crystal	space group	method	average volume per atom [Å^3/atom]
Ca2OsO6	P-3	r2SCAN meta-GGA	12
TlAsTe2	R3m	r2SCAN meta-GGA	31